Q: What does r²SCAN+rVV10 give for MoTeSe in P3m1?
A: The mean Fermi velocity is 2.992 10⁵ m/s.